We ran SCAN on hexagonal GeSb4Te7 (remark: doubtful: the gap is so narrow that the bands may be crossed or inverted) and found that its theoretical direct band gap is 0.087 eV. We ran DFT (PBE) on Ni5 Te8 (P-3m1) and found that its mass density is 7.707 g/cm3, its average nearest-neighbor distance ⟨d_NN⟩ is 2.608 Å, its length of lattice vector a is 7.830 Å, its length of lattice vector c is 5.333 Å and its average distance from the Ni site to the atoms in its nearest-neighbour shell is 2.624 Å.